Calculated properties

Task: estimate the r2SCAN molecular dynamics result for one impact of a neutral 15 eV He atom on bare (100) face of W (perpendicular impact on a slab at 0 K, lateral offsets of 1.08 Å from an uppermost W and 1.44 Å from W lying 1.5 Å below the top, depth positive below the highest host atom) (remark: one trajectory, not a mean).
Answer: substrate kinetic energy Ek at 87.8 fs 0.97 eV

Q: What does r2SCAN molecular dynamics give for one impact of a neutral 6.8 eV Xe atom on bare (111) face of Pt (θi = 30° from the normal, impact parameters b1 = 2.00 Å and b2 = 1.15 Å (both top-layer Pt), Ts = 0 K, depth = 0 at the topmost host atom, negative above) (remark: one trajectory, not a mean)?
A: The substrate kinetic energy Ek at 160.7 fs is 1.80 eV, the substrate kinetic energy Ek at 190.7 fs is 1.56 eV, the substrate kinetic energy Ek at 220.7 fs is 1.15 eV, the substrate kinetic energy Ek at 280.7 fs is 1.27 eV, the substrate kinetic energy Ek at 310.7 fs is 1.58 eV and the substrate kinetic energy Ek at 352.7 fs is 1.94 eV.

Task: estimate the r2SCAN molecular dynamics result for one impact of a neutral 25 eV Ar atom on Si(100)-(2×1), with one F on each dimer atom (incident along the normal, on a line that passes 1.28 Å from F 1.5 Å above the top and 1.26 Å from Si at the top, slab at 0 K, depths below the host's highest atom, negative above it) (remark: one trajectory, not a mean).
Answer: substrate kinetic energy Ek at 33.6 fs 6.48 eV, substrate kinetic energy Ek at 41.8 fs 6.08 eV, substrate kinetic energy Ek at 80.9 fs 12.05 eV, substrate kinetic energy Ek at 140 fs 5.20 eV, substrate kinetic energy Ek at 161 fs 6.30 eV and substrate kinetic energy Ek at 203 fs 7.12 eV